* amorphous HfO2 with 6.7 OH per nm², reaction O-H* + Hf(NMe2)4 → O-Hf(NMe2)3* + HNMe2 (Hf(NMe2)4 = tetrakis(dimethylamido)hafnium) at a full inhibitor layer of methoxytrimethylsilane (bound by SiMe3(OMe) + H* → SiC3H9* + CH4O; 2.5 per nm²), 1.19 nm² cell, gas at 10 Pa: transition-state theory on optB88-vdW//r2SCAN+rVV10 (remark: not checked against measurements; a surface atom is drawn up, over an unknown barrier; one patch of a glass that a learned potential made; the top may be a constrained point on the way into the layer; with estimated vibrations) log10 of the net rate per site in s⁻¹, ignoring competing reactions (150 °C) -10.2, log10 of the net rate per site in s⁻¹, ignoring competing reactions (250 °C) -9.3, log10 of the net rate per site in s⁻¹, ignoring competing reactions (350 °C) -8.7
* pristine W(110), reaction [C5H7O2]* + Zr(NMe2)4 → NMe2* + [C5H7O2]Zr(NMe2)3* (Zr(NMe2)4 = tetrakis(dimethylamido)zirconium) at a full inhibitor layer of acetylacetone (enol) (bound by Hacac → C5H7O2* + ½ H2; 2.7 per nm²), at a gas pressure of 10 Pa, in a 1.48 nm² simulation cell: transition-state theory on r2SCAN+rVV10 (remark: not checked against measurements; a higher saddle may lie on the way; the product can fall back, so it assumes a further step that takes 1 s; with estimated vibrations) log10 of the net rate per site in s⁻¹, ignoring competing reactions (150 °C) -32.5, log10 of the net rate per site in s⁻¹, ignoring competing reactions (250 °C) -27.7, log10 of the net rate per site in s⁻¹, ignoring competing reactions (350 °C) -24.9
* amorphous Si₃N₄ with 4.3×10¹⁴ cm⁻² NH₂ and 4.3×10¹⁴ cm⁻² NH, reaction Mo(CO)6 → MoC6O6(NH2)* (in which the surface's Si-N bond parts, with what it took from the surface in brackets) at a full inhibitor layer of hexafluoroacetylacetone (enol) (bound by Hhfac + NH2* → C5HO2F6* + NH3; 1.7 per nm²), at a gas pressure of 10 Pa, in a 1.16 nm² simulation cell: transition-state theory on rev-vdW-DF2//r2SCAN+rVV10 (remark: not checked against measurements; its edge-sharing tetrahedra may be unusually reactive; one patch of a glass that a learned potential made; the product can fall back, so it assumes a further step that takes 1 s; the slab has a lower form; with estimated vibrations) log10 of the net rate per site in s⁻¹, ignoring competing reactions (150 °C) -17.6, log10 of the net rate per site in s⁻¹, ignoring competing reactions (250 °C) -15.5, log10 of the net rate per site in s⁻¹, ignoring competing reactions (350 °C) -15.1
* AlN(0001), with NH2 on three in four of the top Al atoms and NH3 on the rest, carrying the product of N-H* + Ru(EtCp)2 → N-Ru(EtCp)* + EtCpH, reaction Ru(EtCp)* + H2 → RuH* + EtCpH, at a gas pressure of 10 Pa, in a 1.00 nm² simulation cell: transition-state theory on optB88-vdW//r2SCAN+rVV10 (remark: not checked against measurements; a higher saddle may lie on the way; a structure isn't fully relaxed; the polar slab has an unscreened field; the precursor's own reaction is doubtful; the product can fall back, so it assumes a further step that takes 1 s; the reference surface relaxed to a lower form) log10 of the net rate per site in s⁻¹, ignoring competing reactions (150 °C) -23.8, log10 of the net rate per site in s⁻¹, ignoring competing reactions (250 °C) -21.3, log10 of the net rate per site in s⁻¹, ignoring competing reactions (350 °C) -19.5, log10 of the net rate per site in s⁻¹, ignoring competing reactions (450 °C) -16.5
* methylated amorphous SiO2 (a model of SiOCH), with 2.8 Si-CH3 and 1.4 OH per nm², reaction O-H* + Ru(EtCp)2 → O-Ru(EtCp)* + EtCpH (Ru(EtCp)2 = bis(ethylcyclopentadienyl)ruthenium) at a full inhibitor layer of benzoic acid (bound by PhCOOH + OH* → C7H5O2* + H2O; 0.7 per nm²), 1.45 nm² cell, gas at 10 Pa: transition-state theory on r2SCAN+rVV10 (remark: not checked against measurements; an unconfirmed saddle; one patch of a glass that a learned potential made; the separated products may be too high; the slab may have a lower form; with estimated vibrations) log10 of the net rate per site in s⁻¹, ignoring competing reactions (150 °C) -24.2, log10 of the net rate per site in s⁻¹, ignoring competing reactions (250 °C) -18.7, log10 of the net rate per site in s⁻¹, ignoring competing reactions (350 °C) -15.1
* amorphous Al2O3 with 7.2 OH per nm², reaction PCl3 → PCl2* + Cl*, 1.11 nm² cell, gas at 10 Pa: transition-state theory on rev-vdW-DF2//r2SCAN+rVV10 (remark: this method missed its lab check on sticking probabilities; a lower path may exist; includes a surface proton's move; one patch of a glass that a learned potential made; other bonds change too; the product can fall back, so it assumes a further step that takes 1 s; the slab has a lower form; with estimated vibrations) log10 of the net rate per site in s⁻¹, ignoring competing reactions (150 °C) -5.5, log10 of the net rate per site in s⁻¹, ignoring competing reactions (250 °C) -4.9, log10 of the net rate per site in s⁻¹, ignoring competing reactions (350 °C) -5.9, log10 of the net rate per site in s⁻¹, ignoring competing reactions (450 °C) -6.8
* pristine Mo(110), reaction Hf(NMe2)4 → Hf(NMe2)3* + NMe2* (Hf(NMe2)4 = tetrakis(dimethylamido)hafnium) at a full inhibitor layer of butanal (bound by butanal → C4H7O* + ½ H2; 5.9 per nm²), less one molecule per cell,, at a gas pressure of 10 Pa, in a 1.54 nm² simulation cell: transition-state theory on optB88-vdW//r2SCAN+rVV10 (remark: not checked against measurements; from a constrained structure, not a true saddle; the final products' energy is unknown; with estimated vibrations) log10 of the net rate per site in s⁻¹, ignoring competing reactions (150 °C) -56.4, log10 of the net rate per site in s⁻¹, ignoring competing reactions (250 °C) -46.8, log10 of the net rate per site in s⁻¹, ignoring competing reactions (350 °C) -40.3
* monoclinic ZrO₂(1̄11), hydroxylated (4.5 bridging OH per nm²), reaction RuCpEt(CO)2 → Ru(C5H5)Et(CO)* + CO (RuCpEt(CO)2 = dicarbonyl(cyclopentadienyl)(ethyl)ruthenium), at a gas pressure of 10 Pa, in a 1.33 nm² simulation cell: transition-state theory on r2SCAN+rVV10 (remark: this method missed its lab check on sticking probabilities; with estimated vibrations) log10 of the net rate per site in s⁻¹, ignoring competing reactions (150 °C) -13.7, log10 of the net rate per site in s⁻¹, ignoring competing reactions (250 °C) -11.3, log10 of the net rate per site in s⁻¹, ignoring competing reactions (350 °C) -9.7, log10 of the net rate per site in s⁻¹, ignoring competing reactions (450 °C) -8.5
* pristine Ru(0001), reaction Ru(tmm)(CO)3 → C7H5O3Ru* + H* (by C-H scission; Ru(tmm)(CO)3 = tricarbonyl(trimethylenemethane)ruthenium) at a full inhibitor layer of bis(dimethylamino)dimethylsilane (bound by SiMe2(NMe2)2 → SiC6H17N2* + ½ H2; 1.9 per nm²), at a gas pressure of 10 Pa, in a 1.57 nm² simulation cell: transition-state theory on r2SCAN+rVV10 (remark: not checked against measurements; an unconfirmed saddle; assumes that the H is carried off; the inhibitors move aside, over an unknown barrier; with estimated vibrations) log10 of the net rate per site in s⁻¹, ignoring competing reactions (150 °C) -4.2, log10 of the net rate per site in s⁻¹, ignoring competing reactions (250 °C) -3.7, log10 of the net rate per site in s⁻¹, ignoring competing reactions (350 °C) -3.3
* amorphous TiO₂ surface bearing 4.1 OH groups per nm², reaction O-H* + Ru(tmm)(CO)3 → O-Ru(CO)3(tmm·H)* (Ru(tmm)(CO)3 = tricarbonyl(trimethylenemethane)ruthenium) at a full inhibitor layer of acetylacetone (enol) (bound by Hacac + OH* → C5H7O2* + H2O; 2.0 per nm²), at a gas pressure of 10 Pa, in a 1.46 nm² simulation cell: transition-state theory on rev-vdW-DF2//r2SCAN+rVV10 (remark: not checked against measurements; from a constrained structure, not a true saddle; one patch of a glass that a learned potential made; the product can fall back, so it assumes a further step that takes 1 s; with estimated vibrations) log10 of the net rate per site in s⁻¹, ignoring competing reactions (150 °C) -14.4, log10 of the net rate per site in s⁻¹, ignoring competing reactions (250 °C) -14.4, log10 of the net rate per site in s⁻¹, ignoring competing reactions (350 °C) -14.3
* clean (100)-oriented TiN surface, reaction MoCl5 → MoCl5* (between the inhibitors) at a full inhibitor layer of aniline (bound by aniline → C6H6N* + ½ H2; 4.5 per nm²), at a gas pressure of 10 Pa, in a 1.78 nm² simulation cell: transition-state theory on r2SCAN+rVV10 (remark: not checked against measurements; from a constrained structure, not a true saddle; its electronic state is in doubt; the adsorbed precursor is ionized, so this holds only at about one per cell; the product can fall back, so it assumes a further step that takes 1 s; the top may be a constrained point on the way into the layer; with estimated vibrations) log10 of the net rate per site in s⁻¹, ignoring competing reactions (250 °C) -2.2, log10 of the net rate per site in s⁻¹, ignoring competing reactions (400 °C) -2.1, log10 of the net rate per site in s⁻¹, ignoring competing reactions (550 °C) -4.2
* bare Pt(111), reaction Hf(NMe2)4 → Hf(NMe2)3* + NMe2* (Hf(NMe2)4 = tetrakis(dimethylamido)hafnium) at a full inhibitor layer of butanethiol (bound by BuSH → C4H9S* + ½ H2; 5.4 per nm²), 1.67 nm² cell, gas at 10 Pa: transition-state theory on rev-vdW-DF2//r2SCAN+rVV10 (remark: not checked against measurements; a surface atom is drawn up, over an unknown barrier; from a constrained structure, not a true saddle; the final products' energy is unknown; with estimated vibrations) log10 of the net rate per site in s⁻¹, ignoring competing reactions (150 °C) -46.5, log10 of the net rate per site in s⁻¹, ignoring competing reactions (250 °C) -39.0, log10 of the net rate per site in s⁻¹, ignoring competing reactions (350 °C) -33.9
* Cu₂O(100) surface bearing 5.6 bridging OH groups per nm², representing the native oxide of copper, reaction O-H* + Ru(chd)(CO)3 → O-Ru(CO)3(chd·H)* (Ru(chd)(CO)3 = tricarbonyl(1,3-cyclohexadiene)ruthenium), at a gas pressure of 10 Pa, in a 1.43 nm² simulation cell: transition-state theory on HSE06-D3(BJ)//r2SCAN+rVV10 (remark: r2SCAN+rVV10 missed its lab check on sticking probabilities; a lower path may exist; the product can fall back, so it assumes a further step that takes 1 s; with estimated vibrations) log10 of the net rate per site in s⁻¹, ignoring competing reactions (150 °C) -17.4, log10 of the net rate per site in s⁻¹, ignoring competing reactions (250 °C) -16.9, log10 of the net rate per site in s⁻¹, ignoring competing reactions (350 °C) -16.6, log10 of the net rate per site in s⁻¹, ignoring competing reactions (450 °C) -16.3